At the HSE06 level, H interstitial near the amorphous Al2O3/amorphous In3GaZn2O8 interface (0.5 Å into the amorphous Al2O3 from interface 2, bonded to 1 O at charge +1, bonded to 1 In + 1 Zn at charge -1) (remark: one site in one model; shallow levels aren't counted; its depth differs with its charge) shows a stable charge state across the a-In3GaZn2O8 band gap of 1 e.
At the HISS level, V_O with added Cl near the a-HfO2/a-In3GaZn2O8 interface (0.5 Å into the amorphous In3GaZn2O8 from interface 1) (remark: one site in one model; shallow levels aren't counted) shows a stable charge state across the a-In3GaZn2O8 band gap of 1 e.